DFT results

1. ordered CaCl1.5Br0.5 (P-6m2, no. 187), (11-20)-oriented surface, 7.1 Å film: revPBE+D3(BJ) electron affinity 1.90 eV
2. beta-Ge3N4 (P63/m): DFT-LDA lattice constant a 8.029 Å, lattice constant c 3.073 Å, density 5.302 g/cm³, mean distance to the nearest neighbour 1.831 Å, shortest distance between two atoms 1.829 Å [lab value: a = 8.038, c = 3.074 Å (β); Ge3N4 (phase not stated): density 5.25 g/cm³ (300 K)]
3. CoRh (P4/mmm, no. 123), (110)-oriented surface, 7.5 Å film: DFT-LDA work function 4.99 eV
4. LiCuS (P63/mmc), (11-20) surface, 9.7 Å film: GGA-PBE ionization potential 5.50 eV